When a Co_Si center in ZrSi2 in #63 (lowest-energy inequivalent site) is calculated with r2SCAN meta-GGA (remark: not checked against measurements), the dissolution energy of Co with elemental bulk Co and Si as reference states is 0.66 eV.